Computed values

Formula; Space group; System; Functional; Remark; Result
CuAu-I GaAlAs2; -; lead-for-aluminum substitution, atomically ordered alloy; DD-RSH-CAM; this method missed its lab check on levels; "zero-phonon transition energy for hole capture by the q = 0 defect 1.56 eV; lattice relaxation energy for hole capture by the 0 charge state 0.21 eV; mean phonon energy E_ph for capture of a hole by the 0 charge state 27 meV; HR factor S, lower limit (h⁺ capture, charge state 0) 7.8; crossing-point barrier for nonradiative multiphonon hole capture by the center in charge state 0 2.20 eV; emission peak energy for radiative hole capture in charge state 0 1.35 eV"
Mg solute at the Σ7(21-30)[0001] STGB in hcp Ru; -; Γ = 1/0.61 atoms/nm²; DFT-PBEsol; "only its sign in r2SCAN was checked against measurements; the host has moments that may be an artifact"; change in Griffith work of interfacial separation per solute atom (Rice-Wang, negative if embrittling), solute kept at the site where cleavage finds it -0.44 eV
amorphous InGaZnO4; -; "O atom (bonded to 2 In and 1 Zn; 3.74 Å from the defect) at an O vacancy (charge 0; the missing O was bonded to 1 In, 2 Ga and 1 Zn; nearest metals Ga at 1.5 Å, Ga at 1.7 Å, Zn at 2.2 Å, In at 2.4 Å and Ga at 3.5 Å)"; LAK on r2SCAN geometries; "such values missed their lab check; a learned potential made the glass"; ¹⁷O quadrupole coupling constant (C_Q) 4.20 MHz
amorphous TiO2 with 4.1 OH/nm²; -; "reaction [C5H7O2]* + Hf(NMe2)4 → NMe2* + [C5H7O2]Hf(NMe2)3* (Hf(NMe2)4 = tetrakis(dimethylamido)hafnium) at a full inhibitor layer of acetylacetone (enol) (bound by Hacac + OH* → C5H7O2* + H2O; 2.0 per nm²), less one molecule per cell,, surface cell area 1.46 nm², p = 10 Pa"; transition-state theory on optB88-vdW//r2SCAN+rVV10; "not checked against measurements; from a constrained structure, not a true saddle; one patch of a glass that a learned potential made; the product can fall back, so it assumes a further step that takes 1 s; with estimated vibrations"; "log10(r_net / s⁻¹) per site at 150 °C, competing reactions neglected -4.7; log10(r_net / s⁻¹) per site at 250 °C, competing reactions neglected -5.9; log10(r_net / s⁻¹) per site at 350 °C, competing reactions neglected -8.2"
the reaction I2* → 2 I* on Si-terminated IrSi(011) (axes b < a < c); -; -; harmonic transition-state theory on r2SCAN+rVV10//rev-vdW-DF2; "the same calculation in rev-vdW-DF2 missed its lab check on barriers; the saddle is mainly another motion than the bond's breaking"; "log₁₀ of the forward rate constant k_f (s⁻¹) at 200 °C 12.0; log₁₀ of the forward rate constant k_f (s⁻¹) at 300 °C 12.1; log₁₀ of the forward rate constant k_f (s⁻¹) at 400 °C 12.1; log10 of the backward rate constant in site⁻¹ s⁻¹ at 300 °C and unit coverages -4.9; common logarithm of the reaction probability per molecule striking the surface from the gas at 300 °C 0.0"
amorphous InGaO_x (In/Ga = 1/2); -; "Ga atom (neighbours O at 1.85, 1.86 and 1.86 Å; H at 1.53 Å; nearest metal Ga at 2.94 Å; 1.53 Å from the defect) at interstitial H (charge -1; as H on metal; nearest metals Ga at 1.5 Å, Ga at 2.1 Å, In at 2.8 Å, Ga at 2.8 Å and In at 2.9 Å)"; LAK on r2SCAN geometries; "such values missed their lab check; a learned potential made the glass; usually not the lowest form at this charge"; "⁷¹Ga QCC (C_Q) -16.5 MHz; η_Q 0.51"
the reaction CCCHCC* → CCCCC* + H* on Al/Co-terminated CoAl(110); -; -; harmonic transition-state theory on r2SCAN+rVV10//rev-vdW-DF2; "the same calculation in rev-vdW-DF2 missed its lab check on barriers; the slab's lower magnetic state isn't used"; "log₁₀ of the forward rate constant k_f (s⁻¹) at 200 °C -3.5; log₁₀ of the forward rate constant k_f (s⁻¹) at 300 °C -0.6; log₁₀ of the forward rate constant k_f (s⁻¹) at 400 °C 1.5; log10 of the backward rate constant in site⁻¹ s⁻¹ at 300 °C and unit coverages 4.4"
fluorinated m-ZrO2(-111), F areal density 18.0 × 10¹⁴ cm⁻²; -; ligand transfer F* + GaCl3 → Cl* + GaFCl2, which hands Cl to a top Zr atom (originally bonded to 5 F and 3 O), simulation cell with a 1.33 nm² cross-section parallel to the surface; transition-state theory on r2SCAN+rVV10; "this method missed its lab check on barriers; a higher saddle may lie on the way; a lower path may exist; other bonds change too; the barrier may be largely the molecule's release from another site; the products lie above the transition state; the starting site has a lower form; the surface is metastable, as it has a lower form"; "log10 of the gas-surface reaction rate per open site in s⁻¹ at 1 Torr and 150 °C, gas phase as the initial state 3.3; log10 of the gas-surface reaction rate per open site in s⁻¹ at 1 Torr and 250 °C, gas phase as the initial state 2.8; log10 of the gas-surface reaction rate per open site in s⁻¹ at 1 Torr and 350 °C, gas phase as the initial state 2.4; log10 of the surface reaction rate constant in s⁻¹ at 150 °C, from the adsorbed state 4.3; log10 of the surface reaction rate constant in s⁻¹ at 250 °C, from the adsorbed state 5.8; log10 of the surface reaction rate constant in s⁻¹ at 350 °C, from the adsorbed state 6.9"
Cu–Xe pair (neutral atoms, isolated); -; lowest electronic state found, relative to the separated-atom limit; scalar-relativistic r2SCAN; not checked against measurements; "interatomic potential energy U(r) at r = 0.3 Å 9463.1 eV; interatomic potential energy U(r) at r = 0.35 Å 6363.5 eV; interatomic potential energy U(r) at r = 0.4 Å 4477.0 eV; interatomic potential energy U(r) at r = 0.45 Å 3168.3 eV; interatomic potential energy U(r) at r = 0.5 Å 2262.0 eV; interatomic potential energy U(r) at r = 0.6 Å 1240.4 eV"
monoclinic-phase HfO2(-111) without adsorbates; -; one impact of a neutral 15 eV Ar atom, incident along the normal, aimed at a point 0.1 Å from the highest Hf atom, on a line that passes 1.69 Å from O at the top and 0.10 Å from Hf 0.9 Å below the top, slab at 0 K, depths below the host's highest atom, negative above it; r2SCAN molecular dynamics; one trajectory, not a mean; "projectile d_NN (t = 1.3 fs) 3.92 Å; projectile d_NN (t = 8.9 fs) 3.35 Å; projectile d_NN (t = 16.6 fs) 2.81 Å; projectile d_NN (t = 24.3 fs) 2.35 Å; projectile d_NN (t = 32.7 fs) 1.87 Å; projectile d_NN (t = 38.4 fs) 1.71 Å"
non-crystalline In–Ga–Zn oxide with [In]:[Ga]:[Zn] = 1:2:1; -; "O atom (neighbours Ga at 1.84 Å (which has 4 O), Ga at 1.90 Å (4 O), In at 2.13 Å (5 O); 3.38 Å from the defect) at an O vacancy holding one H (charge -1; as H on metal; the missing O was bonded to 3 In and 1 Ga; nearest metals Ga at 2.3 Å, In at 2.3 Å, In at 2.4 Å, In at 2.5 Å and Zn at 3.1 Å)"; HSE06 on r2SCAN geometries; "such values missed their lab check; a learned potential made the glass; it may ionize in a larger cell; metals trap two of the electrons, and in HSE06 such forms are almost never as stable as charge +1; includes a lasting rearrangement of the glass"; "¹⁷O quadrupole coupling constant (C_Q) 5.92 MHz; η_Q 0.34"
Rh interstitial in a-SiO2; -; charge state +1, averaged over the lowest-energy site in each cell; DFT-r2SCAN; a learned potential made the glass; "Bader effective charge of Rh, positive for electron loss 0.74 e; total magnetic moment 2 μ_B"
gaseous Hf(NMe2)(OEt); -; name: (dimethylamido)(ethoxo)hafnium; B2GP-PLYP-D3(BJ)//ωB97X-D3(BJ); not checked against measurements; "vertical IP 6.11 eV; IE_ad 5.80 eV"
the reaction cyclo[CCH(O)CH2CH2CCHCH2CH2]* → cyclo[CCH(O)CH2CH2CCHCH2CH]* + H* on Ir(111); -; -; optB88-vdW//rev-vdW-DF2; the same calculation in rev-vdW-DF2 missed its lab check; activation energy from the adsorbed reactant 0.24 eV
amorphous In-Ga-Zn oxide (In:Ga:Zn = 10:1:1); -; "Zn atom (neighbours O at 1.87, 1.91, 1.96 and 2.12 Å; nearest metal In at 3.01 Å; 2.76 Å from the defect) at interstitial H (charge +1; as a hydroxyl; nearest metals In at 2.5 Å, In at 2.6 Å, Zn at 2.8 Å, In at 3.1 Å and Ga at 3.3 Å)"; HSE06 on r2SCAN geometries; "such values missed their lab check; a learned potential made the glass; the sign means little, as η is near 1"; "C_Q (e²qQ/h) of ⁶⁷Zn 25.6 MHz; η_Q 0.97"
aqueous conversion of [Co(CN)(H2O)5]⁺ (octahedral, quartet, ligand bound by 1 C) to [Co(CN)(H2O)4]⁺ (trigonal bipyramidal, quartet, ligand bound by 1 C); -; "balanced by liquid water; ligand, in any protonation state: cyanide"; r2SCAN-D4/SMD//B3LYP-D4 with no outer waters; not checked against measurements; change in standard Gibbs free energy at 25 °C 15.4 kJ mol⁻¹
clean Si(100)-p(2×2) with buckled dimers; -; Cl atom (bonded to Si of the surface) of reacted ClF3 (split into Cl (on Si) and 3 × F (on Si)), surface coverage 0.85 nm⁻²; r2SCAN ΔSCF on r2SCAN+rVV10 geometries; "not checked against measurements; other products may be lower"; "Cl 2p3/2 core-level shift with respect to Cl bound to 3 F atoms in gaseous ClF3 -8.82 eV; initial-state contribution to the chlorine 2p3/2 chemical shift from chlorine with 3 bonded fluorine neighbours in ClF3 vapour -6.07 eV; final-state contribution to the Cl 2p3/2 core-level shift relative to Cl bonded to 3 F in gas-phase ClF3 -2.75 eV"
gas-phase reaction Ru(EtCp)(dmpd) + C6H5OH → Ru(OC6H5)(EtCp) + Hdmpd; -; "second reactant: a molecular model of a phenolic hydroxyl; surface modeled: an oxidised carbon mask, or a resist; Hdmpd: 2,4-dimethyl-1,3-pentadiene, dmpd: 2,4-dimethylpentadienyl"; PW6B95-D3(BJ)//ωB97X-D3(BJ); "not checked against measurements; the saddle lies below the separated products; part of the path wasn't followed, so the barrier may be higher"; enthalpy of activation at 298 K (singlet pathway, from separated reactants) 68.6 kJ mol⁻¹
gas-phase reaction ScF → Sc + F; -; -; a collision-limit estimate on ωB97M-V//PBE0-D3(BJ); "not checked against measurements; spin-contaminated; a ground state's spin is unsure"; "upper-bound log10 k(p→∞) at 200 °C, with k in s⁻¹ -49.4; upper-bound log10 k(p→∞) at 300 °C, with k in s⁻¹ -38.0; upper-bound log10 k(p→∞) at 400 °C, with k in s⁻¹ -30.0"
the aqueous cleavage of the Si-N bond of Si(NH2)3-NHSi(NH2)3 (a cluster model of silicon nitride) by OH⁻; -; 3 further explicit waters, etchant at 1 mol/L, associative path; r2SCAN-D4/SMD//B3LYP-D4; this method missed its lab check; "Gibbs energy of the fourth transition state relative to the separated reactants (Si-N breaks and 2 H transfers, 25 °C) 51.5 kJ/mol; Gibbs free energy change from the separated reactants to the product complex at 25 °C -27.8 kJ mol⁻¹"
gas-phase dissociation GeMe3(O2CH)⁺ → GeMe2(O2CH)⁺ + CH3; -; -; ωB97M-V//ωB97X-D3(BJ); not checked against measurements; dissociation energy D_0 0.37 eV
aqueous conversion of [Co(NH2OH)(H2O)5]²⁺ (octahedral, quartet, ligand bound by 1 O on N, protonated at amine N) to [Co(NH2OH)(H2O)5]²⁺ (octahedral, quartet, ligand bound by 1 amine N, protonated at O on N); -; ligand, in any protonation state: hydroxylamine; PBE0-D3(BJ)/SMD//B3LYP-D4 with no outer waters; not checked against measurements; change in standard Gibbs free energy at 25 °C -5.1 kJ mol⁻¹
germanium (space group Fd-3m) with a substitutional thallium concentration of 1.4×10²¹ atoms/cm³ (3.12 at.%); -; regularly spaced neutral dopants, constrained to the pristine r2SCAN cell, no SO coupling, CBM assigned to the L point; DFT-r2SCAN; "the same calculation in HSE06 missed its lab check; the band edge that is followed isn't the host's outermost in this method"; calculated ΔE_g on doping (host-like band edges) -0.164 eV
gaseous Ru(allyl)(cod); -; name: (allyl)(1,5-cyclooctadiene)ruthenium; PBE0-D3(BJ)//ωB97X-D3(BJ); not checked against measurements; "vertical IP 6.71 eV; IE_ad 6.20 eV; electron affinity (vertical) 0.81 eV; AEA 1.15 eV; VDE of the anion 1.77 eV"
I adsorbed on free-standing single-layer 2H-WS2; -; -; rev-vdW-DF2; -; favoured charge state q for E_F in the middle of the gap 0.00 e
solid Al(thf)Cl3; -; molecular crystal, space group P21, hypothetical packing copied from the Ga analogue; PBE0-D4//rev-vdW-DF2; "the same calculation in rev-vdW-DF2 missed its lab check on differences between like compounds; melting and decomposition are ignored; this method overstates metal-organics' vapor pressures, on average over tenfold"; "decimal logarithm of the saturated vapour pressure in Pa at 25 °C -1.0; decimal logarithm of the saturated vapour pressure in Pa at 75 °C 1.3; decimal logarithm of the saturated vapour pressure in Pa at 125 °C 3.1; decimal logarithm of the saturated vapour pressure in Pa at 175 °C 4.5; temperature giving 1 Torr saturation vapor pressure over the solid 369 K"
non-crystalline In–Ga–Zn oxide with [In]:[Ga]:[Zn] = 2:1:1; -; Zn atom (bonded to 4 O at 1.95 to 2.08 Å), non-defective cell, melt-quench realization 6; DFT-r2SCAN; "such values missed their lab check; a learned potential made the glass"; "C_Q (e²qQ/h) of ⁶⁷Zn 49.0 MHz; η_Q 0.06"
alpha-Al2O3; No. 167; aluminum self-interstitial, most favourable atomic arrangement for each defect charge; DFT-HSE06; not checked against measurements; "lowest of the three principal elastic dipole components, charge +3, Fermi level pinned to the VBM (positive = lattice dilation) 5.2 eV; elastic dipole tensor, middle principal component, q = +3, E_F at VBM, positive if the defect expands the lattice 5.2 eV; maximum principal elastic dipole, charge +3, E_F − E_VBM = 0 (positive for expansion) 49.4 eV"
bond cleavage in Mo(NH3)Cl2* yielding Mo(NH2)Cl2* and H* on the Mo/N-terminated (001) facet of β-phase Mo2N; -; -; rev-vdW-DF2; a much lower path may exist; "stretched N-H bond length in the TS geometry (bond breaking) 1.34 Å; magnitude of the TS imaginary frequency with the slab atoms held fixed 1152 cm⁻¹; Bader charge on the adsorbate in the transition state (net) -0.78 e; ZPE correction to the forward barrier -0.19 eV"
gaseous Ni(CO)3(N2); -; -; PBE0-D3(BJ); -; "r(Ni-C) between the central atom and the ligand 1.797 Å; r(Ni-N) between the central atom and the ligand 1.919 Å; IAO atomic charge at the Ni centre 0.64 e; atoms-in-molecules (AIM) charge of the central Ni atom 0.53 e"
hydrogen outdiffusion at the aluminum (111) surface; -; from the preferred subsurface site in the top 2.15 Å to the preferred adsorption site, at 2.0 H atoms per nm²; r2SCAN+rVV10 on rescaled rev-vdW-DF2 geometries; -; overall classical barrier height (ZPE excluded) 0.11 eV
gas-phase reaction SeMeI → SeMe + I; -; -; a collision-limit estimate on r2SCAN-D4//PBE0-D3(BJ); "not checked against measurements; spin-orbit coupling is treated only roughly"; "upper-bound log10 k(p→∞) at 200 °C, with k in s⁻¹ -3.3; upper-bound log10 k(p→∞) at 300 °C, with k in s⁻¹ -0.1; upper-bound log10 k(p→∞) at 400 °C, with k in s⁻¹ 2.3"